{"formula": "α-cristobalite SiO2(101) with 4.9 single silanols per nm²", "case": "band of the Si-O stretch of OH bonded to Si (mixed with the motion of the slab's own bonds; bend of OH bonded to Si; one mode per cell) at the reacting site before the step O-HfCl3* + NH3 → O-HfCl2(NH2)* + HCl (earlier: HfCl4 binds at O-H and loses Cl as HCl), 1.6 nm² cell", "xc": "PBEsol", "bond length averaged over the stretching bonds [Å]": 1.628}
{"formula": "clean Si(001)-(2×1) surface", "case": "band of the symmetric Ge-H stretch of GeH3 bonded to Si (one mode per cell) at the reacting site after the step GeH4(g) → GeH3* + H* (at the two atoms of one dimer (bare Si and bare Si)), in-plane cell area of 2.4 nm²", "xc": "r²SCAN+rVV10", "remark": "the product may have lower forms", "bond length averaged over the stretching bonds [Å]": 1.530, "axial component of the bond's Cartesian interatomic force constant [eV/Å²]": 15.7}